First-principles data

Compound & Space group & Case & Theory & Remark & Result \\
\hline
α-Al2O3(0001) bearing 15.3 bridging OH per nm² (hydroxylated) & - & reaction O-H* + SiBr4 → O-SiBr3* + HBr (first ligand exchange), simulation cell of area 1.37 nm² & r2SCAN+rVV10 & - & ΔE_ZPE for the forward barrier from the adsorbed state -0.04 eV; ΔZPE‡ relative to the separated reactants -0.03 eV; ΔZPE of adsorption prior to reaction 0.01 eV; ZPE correction to the reaction energy from separated reactants to separated products -0.14 eV \\
CHC(C)O adsorbed on Ir(100) & - & - & r2SCAN+rVV10//rev-vdW-DF2 & the same calculation in rev-vdW-DF2 missed its lab check & E_f [CH4(g)/H2O(g)/H2(g) reference] 3.90 eV \\
orthorhombic PbZrO3 & Pbam & Hf_Pb defect, Wyckoff site 4g, coordinated by 4 O atoms, average bond length 2.50 Å & r2SCAN meta-GGA & - & r_min(Hf–O), charge state q = +2 2.08 Å; Hf dopant offset from the lattice site at q = +2 0.51 Å; r_min(Hf–O), charge state q = 0 2.02 Å; Hf dopant offset from the lattice site at q = 0 0.54 Å; r_min(Hf–O), charge state q = -1 1.99 Å; Hf dopant offset from the lattice site at q = -1 0.50 Å \\
InGaZnO4 (amorphous, surface OH: 6.9 nm⁻²) & - & loss peak (mostly the O-H stretch of weakly hydrogen-bonded OH bonded to Ga) in the infrared difference spectrum (after less before, reacting groups only, field normal to the surface, 20 cm-1 line width) of the step O-H* + SiMe3(NMe2) → O-SiMe3* + HNMe2, simulation cell of 1.2 nm² & r2SCAN+rVV10 & such values missed their lab check in r2SCAN+rVV10; one small patch, and a learned potential made the glass; the product may have lower forms & harmonic normal-mode frequency 3688 1/cm \\
amorphous In-Ga-Zn oxide (In:Ga:Zn = 2:1:3) & - & O atom (bonded to 2 In and 2 Zn; 3.86 Å from the defect) at two interstitial H from a split H2 (charge 0; as one H on metal and a hydroxyl; the metals nearest to either H are Zn at 1.7 Å, Zn at 1.8 Å, Zn at 2.2 Å, In at 2.6 Å and In at 2.8 Å) & r2SCAN meta-GGA & not checked against measurements; a learned potential made the glass; with the core hole its sign may differ & O 1s binding energy shift in the initial-state approximation, relative to the O mean in the pristine film 0.23 eV; O 1s binding energy shift without final-state effects, relative to the same atom in the absence of the defect 0.01 eV \\
ordered Hf0.5Zr0.5O2 & Pc & nearest-neighbor V_O–V_O pair, two O sites: 2 Hf + 2 Zr at d̄ = 2.19 Å, and 2 Hf + 2 Zr at d̄ = 2.19 Å, M = 1 μB (q = -1), 0 μB (q = -2), metastable at q = -2 & DD-r2SCAN & one charge is never the lowest (negative U) & transition level ε(-1/-2) measured from the VBM 5.57 eV; transition level ε(-1/-2) measured down from the CBM 0.76 eV \\
hexagonal VN & P-6m2 & Ge_V defect, chemical-potential range limited by precipitation of the pure elements or by vacancies forming spontaneously, without other compounds as competing phases & PBEsol on r2SCAN geometries & not checked against measurements & solution energy of Ge under V-rich conditions, relative to bulk Ge 5.43 eV; solution energy of Ge under N-rich conditions, relative to bulk Ge 2.67 eV \\
reaction of the F⁻ anion with the silicon nitride model compound SiF3-N(SiH3)2 to break the Si–N bond under aqueous conditions & - & no added explicit water, 1 mol L⁻¹ etchant, associative reaction path & r2SCAN-D4/SMD//B3LYP-D4 & this method missed its lab check; rough, as its top isn't a saddle; with so few waters the barrier may be far off; ωB97M-V's Si-N barriers are far below those from measured etch rates & largest free energy barrier at 25 °C measured from the reactants or any preceding minimum 154.6 kJ mol⁻¹; per-bond log10 TST rate (rate in s⁻¹) for 1 M etchant at T = 25 °C -14.3 \\
rearranged hydroxylated h-La2O3(0001) (OH-terminated) + 3.3 adsorbed HCl/nm² & - & removal of one surface atom as LaCl3(g), cell area 1.20 nm² & RPBE//r2SCAN+rVV10 & not checked against measurements; a rebuilt layer, which a real surface needn't reach; an upper bound & ΔE_removal at the most favorable site found, with any ligands drawn from the surface 3.79 eV \\
beta-Ga2O3 & - & nearest-neighbor Li_Ga–V_O pair, charge -1, spin 1/2, on the O site with 3 Ga at a mean 1.91 Å and the Ga site with 6 O at a mean 2.00 Å, about C1 symmetry, nucleus: O with 4 Ga at 1.90 to 2.06 Å, 1.9 Å from the atom with the most spin & HSE06 hybrid DFT & this charge is never the stable one & ¹⁷O principal hyperfine coupling constant (smallest in magnitude) -31.8 MHz; ¹⁷O principal hyperfine coupling constant (middle by magnitude) -32.1 MHz; ¹⁷O principal hyperfine coupling constant (largest in magnitude) -56.2 MHz; core contribution to the ¹⁷O Fermi contact term 6.04 MHz \\
IrSi & Pnma & free-standing 0.81 nm diameter [100] nanowire, 20 atoms per repeat, as Ir10Si10, 300 K, current along the wire & PBEsol on rescaled r2SCAN geometries & not checked against measurements; partly reconstructed from the ideal cut & G_ball (ΔE_F = -0.2 eV) 1.43 G₀; G_ball (ΔE_F = -0.1 eV) 1.50 G₀; G_ball (ΔE_F = +0.1 eV) 1.19 G₀; G_ball (ΔE_F = +0.2 eV) 1.12 G₀ \\
reactant complex (RC) of the protolysis In(CH3)2(OH)(g) + H2O(g) → In(CH3)(OH)2(g) + CH4(g) & - & spin multiplicity 1 & ωB97X-D3(BJ) & - & d(H–C) for the bond formed by the reaction 3.42 Å; MBO(H–C) for the bond formed during the reaction 0.00 \\